formula; system; functional; Wiberg bond order from Ni to HS; smallest Ni–O(water) Wiberg bond index (WBI); max Wiberg BO for Ni–aqua bonds
Ni(HS)(H2O)5⁺ (aq); "octahedral, triplet; ligand, in any protonation state: sulfide"; ωB97M-V/SMD//B3LYP-D4 with no outer waters; 0.38; 0.13; 0.15